Computed values

| formula | space group | case | method | remark | result | expt. |
|---|---|---|---|---|---|---|
| Cs2AgBiBr6 | Fm-3m | +3% biaxial strain in the (111) plane, other dimensions held | DFT-PBEsol | - | orientationally averaged electronic relative permittivity ε_r,∞ 5.161; polarization-averaged long-wavelength refractive index 2.272; Δn (n_e − n_o) -0.004 | - |
| orthorhombic Cu₂MgCl₄ | Fmm2, no. 42 | - | PET-OMat-S+D3(BJ) (machine-learned potential) | - | V/N 21 A^3/atom | - |
| rhombohedral NaBe₄As₃ | R3̄m, no. 166 | - | DFT-PBEsol | - | V/N 16 A^3/atom | - |
| trigonal CaZn₂O₃ | P3m1, no. 156 | at 6 GPa | GLLB-SC | - | average electron effective mass 0.33 m0 | - |
| GaAl3AsSb3 | P3m1 | -1% biaxial strain in the (10-10) plane | PET-OMAD-S (machine-learned potential) | - | V/N 27 A^3/atom | - |
| AlB2-type TiB2 | P6/mmm | - | rSCAN | - | calculated VBM–CBM gap 0.0 eV | band gap = 0 eV (a metal, no gap) |
| rhombohedral Na₂LiWO₃F₃ | R3, no. 146 | - | DFT-HSE06 | - | V/N 13 A^3/atom | - |
| monoclinic Fe₂Ir₄Pt₃ | C2/m, no. 12 | - | DFT-HSE06 | not the ground state | calculated VBM–CBM gap 0.0 eV | - |
| pyrite-type PbO₂ | - | +1% biaxial strain in the (001) plane | DFT-r2SCAN | - | theoretical density 10.12 g cm⁻³; mean nearest-neighbour distance 2.187 Å; minimum first-shell distance around Pb 2.187 Å; longest center-to-vertex distance in the Pb coordination polyhedron 2.214 Å; out-of-plane strain ε_⊥ for the (001) orientation -1.076 % | unstrained PbO2 (tetragonal, P42/mnm): density = 9.38 g/cm³ |
| monoclinic Y₄AsP₂Se | P2/m, no. 10 | - | DFT-r2SCAN | - | θ_D from the mean sound velocity 399.8 K | - |
| trigonal Mg₆Ni₂Ag | P3̄m1, no. 164 | - | DFT-r2SCAN | - | calculated VBM–CBM gap 0.0 eV | - |
| tetragonal MnV₅Cr₂ | I4/mmm, no. 139 | - | DFT-PBEsol | - | minimum optical phonon frequency ω_min at the Γ point (imaginary modes negative) 204.3 1/cm | - |